Simulation summary

initially unpassivated rhodium (100) surface with oxygen adsorbed to an areal density of 13.9 atoms/nm², removal of one surface atom as RhO2(g), 1.15 nm² supercell by r²SCAN+rVV10 (remark: not checked against measurements; a rebuilt layer, which a real surface needn't reach; an upper bound; r2SCAN+rVV10's magnetism here may be an artefact) -> removal energy (at the easiest site found, with any ligands taken from the surface) 5.15 eV
clean surface of amorphous InGaZnO4 following hydrogen adsorption to a coverage of 5.2 atoms/nm², removal of one surface atom as H2O(g), 1.16 nm² supercell by HSE06//r²SCAN+rVV10 (remark: not checked against measurements; a rebuilt layer, which a real surface needn't reach; an upper bound; one patch of a glass that a learned potential made) -> removal energy (at the easiest site found, with any ligands taken from the surface) 1.46 eV
initially bare monoclinic HfO2(-111), after replacing 5.3 O per nm² by 2 F each, removal of one surface atom as HfF4(g), 1.31 nm² cell by r²SCAN+rVV10 (remark: not checked against measurements; an upper bound) -> removal energy (at the easiest site found, with any ligands taken from the surface) 5.47 eV
initially adsorbate-free monoclinic ZrO2(-111) after uptake of 1.5 HF per nm², removal of one surface atom as H2O(g), 1.33 nm² supercell by rev-vdW-DF2//r²SCAN+rVV10 (remark: not checked against measurements; an upper bound) -> removal energy (at the easiest site found, with any ligands taken from the surface) 1.93 eV
4H-SiC(0001), with one H on each top Si atom, after replacing 12.2 H per nm² by F, removal of one surface atom as CF4(g), 0.98 nm² supercell by RPBE//r²SCAN+rVV10 (remark: not checked against measurements; a rebuilt layer, which a real surface needn't reach; an upper bound; on the hexagonally stacked one of this polytype's two terraces) -> removal energy (at the easiest site found, with any ligands taken from the surface) 12.88 eV
initially unpassivated aluminum (110) surface with iodine adsorbed to an areal density of 6.7 atoms/nm², removal of one surface atom as AlI3(g), 0.90 nm² supercell by rev-vdW-DF2//r²SCAN+rVV10 (remark: not checked against measurements; an upper bound) -> removal energy (at the easiest site found, with any ligands taken from the surface) 1.61 eV
OH-terminated a-Al2O3 with 7.2 HF/nm² adsorbed (rearranged structure), removal of one surface atom as H2O(g), 1.11 nm² supercell by RPBE//r²SCAN+rVV10 (remark: not checked against measurements; a rebuilt layer, which a real surface needn't reach; an upper bound; one patch of a glass that a learned potential made) -> removal energy (at the easiest site found, with any ligands taken from the surface) 0.35 eV
bare buckled-dimer Si(100), p(2×2) cell, following fluorine adsorption to 5.1 × 10¹⁴ cm⁻², removal of one surface atom as SiF(g), 1.18 nm² supercell by r²SCAN+rVV10 (remark: not checked against measurements; an upper bound) -> removal energy (at the easiest site found, with any ligands taken from the surface) 5.96 eV
initially bare Ir(111), after adsorbing 23.6 F per nm², removal of one surface atom as IrF4(g), 0.76 nm² cell by RPBE//r²SCAN+rVV10 (remark: not checked against measurements; a rebuilt layer, which a real surface needn't reach; an upper bound) -> removal energy (at the easiest site found, with any ligands taken from the surface) -0.15 eV
surface obtained by adsorbing 7.8 HCl per nm² on the bare (101) face of anatase TiO2, removal of one surface atom as TiCl4(g), 1.16 nm² supercell by RPBE//r²SCAN+rVV10 (remark: not checked against measurements; an upper bound) -> removal energy (at the easiest site found, with any ligands taken from the surface) -0.44 eV
(0001) face of β-Si3N4, starting from 6.0 F nm⁻² and 6.0 NH nm⁻², following replacement of 0.7 N nm⁻² at a ratio of 3 F per N, removal of one surface atom as SiF4(g), 1.50 nm² supercell by rev-vdW-DF2//r²SCAN+rVV10 (remark: not checked against measurements; a rebuilt layer, which a real surface needn't reach; an upper bound) -> removal energy (at the easiest site found, with any ligands taken from the surface) 3.81 eV
monolayer MoS2 with O_S substitutions at a density of 2.9 nm⁻², removal of one surface atom as SO2(g), 1.40 nm² supercell by HSE06//r²SCAN+rVV10 (remark: not checked against measurements; an upper bound) -> removal energy (at the easiest site found, with any ligands taken from the surface) 8.09 eV
AlN(10-10), with one OH on each top Al and one H on each top N, after adsorbing 2.2 HCl per nm², removal of one surface atom as NH3(g), 0.93 nm² supercell by r²SCAN+rVV10 (remark: not checked against measurements; a rebuilt layer, which a real surface needn't reach; an upper bound; the starting surface has a lower form) -> removal energy (at the easiest site found, with any ligands taken from the surface) 2.28 eV
initially bare Ge(100), with buckled dimers (p(2×2)), after adsorbing 4.7 HF per nm², removal of one surface atom as GeF(g), 1.28 nm² cell by rev-vdW-DF2//r²SCAN+rVV10 (remark: not checked against measurements; a rebuilt layer, which a real surface needn't reach; an upper bound) -> removal energy (at the easiest site found, with any ligands taken from the surface) 3.98 eV
reconstruction of the F-bearing fluorinated (10-10) face of hexagonal wurtzite ZnO, with 2.2 O removed per nm² and 2 F put in place of each, removal of one surface atom as ZnF2(g), 1.34 nm² supercell by rev-vdW-DF2//r²SCAN+rVV10 (remark: not checked against measurements; a rebuilt layer, which a real surface needn't reach; an upper bound) -> removal energy (at the easiest site found, with any ligands taken from the surface) 2.62 eV
initially bare Ru(0001), after adsorbing 15.9 S per nm², removal of one surface atom as Ru(g), 0.76 nm² cell by RPBE//r²SCAN+rVV10 (remark: not checked against measurements; a rebuilt layer, which a real surface needn't reach; an upper bound) -> removal energy (at the easiest site found, with any ligands taken from the surface) 6.24 eV
HF-adsorbed InP(110) (surface density 6.1 HF nm⁻², no preadsorbed species), removal of one surface atom as InF(g), 1.47 nm² supercell by rev-vdW-DF2//r²SCAN+rVV10 (remark: not checked against measurements; an upper bound) -> removal energy (at the easiest site found, with any ligands taken from the surface) 2.61 eV
reconstructed clean β-Ga2O3(010) surface after adsorption of 5.1 HF molecules per nm², removal of one surface atom as GaF3(g), 1.37 nm² supercell by r²SCAN+rVV10 (remark: not checked against measurements; a rebuilt layer, which a real surface needn't reach; an upper bound) -> removal energy (at the easiest site found, with any ligands taken from the surface) 5.13 eV
Br-covered RuAl(110) at a coverage of 1.0 Br atoms/nm², starting from the clean surface, removal of one surface atom as Ru(g), 1.00 nm² supercell by r²SCAN+rVV10 (remark: not checked against measurements; an upper bound; r2SCAN+rVV10's magnetism here may be an artefact) -> removal energy (at the easiest site found, with any ligands taken from the surface) 7.24 eV
O-modified Cl:Si0.5Ge0.5(100)-(2×1) (0.8 O adsorbed per nm², initially one Cl per dimer atom), removal of one surface atom as GeO(g), 1.23 nm² supercell by HSE06//r²SCAN+rVV10 (remark: not checked against measurements; a rebuilt layer, which a real surface needn't reach; an upper bound; one random arrangement of the alloy) -> removal energy (at the easiest site found, with any ligands taken from the surface) 5.38 eV
Cl-substituted rutile SnO2(110) (initially bare, 7.0 O/nm² replaced, 2 Cl per O), removal of one surface atom as SnCl4(g), 1.29 nm² supercell by HSE06//r²SCAN+rVV10 (remark: not checked against measurements; a rebuilt layer, which a real surface needn't reach; an upper bound; sensitive to the slab's thickness) -> removal energy (at the easiest site found, with any ligands taken from the surface) -0.56 eV
initially unpassivated molybdenum (110) surface with nitrogen adsorbed to an areal density of 4.8 atoms/nm², removal of one surface atom as Mo(g), 0.84 nm² supercell by RPBE//r²SCAN+rVV10 (remark: not checked against measurements; an upper bound) -> removal energy (at the easiest site found, with any ligands taken from the surface) 5.99 eV
initially bare GaN(10-10), after adsorbing 9.1 HCl per nm², removal of one surface atom as GaCl3(g), 0.99 nm² cell by rev-vdW-DF2//r²SCAN+rVV10 (remark: not checked against measurements; a rebuilt layer, which a real surface needn't reach; an upper bound) -> removal energy (at the easiest site found, with any ligands taken from the surface) 0.49 eV
initially unpassivated copper (111) surface with bromine adsorbed to an areal density of 9.1 atoms/nm², removal of one surface atom as CuBr(g), 0.66 nm² supercell by RPBE//r²SCAN+rVV10 (remark: not checked against measurements; a rebuilt layer, which a real surface needn't reach; an upper bound) -> removal energy (at the easiest site found, with any ligands taken from the surface) 0.77 eV
restructured, hydroxylated h-La2O3(0001) surface bearing OH, after uptake of 1.7 HCl molecules per nm², removal of one surface atom as H2O(g), 1.20 nm² supercell by HSE06//r²SCAN+rVV10 (remark: not checked against measurements; a rebuilt layer, which a real surface needn't reach; an upper bound) -> removal energy (at the easiest site found, with any ligands taken from the surface) 1.34 eV
α-cristobalite SiO2(101) with 4.9 preadsorbed F and 1.2 subsequently adsorbed HF per square nanometer, removal of one surface atom as H2O(g), 1.63 nm² supercell by HSE06//r²SCAN+rVV10 (remark: not checked against measurements; a rebuilt layer, which a real surface needn't reach; an upper bound) -> removal energy (at the easiest site found, with any ligands taken from the surface) -0.03 eV
initially bare bixbyite In2O3(111) surface at an adsorbed HCl coverage of 3.4 nm⁻², removal of one surface atom as H2O(g), 1.78 nm² supercell by r²SCAN+rVV10 (remark: not checked against measurements; an upper bound) -> removal energy (at the easiest site found, with any ligands taken from the surface) 0.97 eV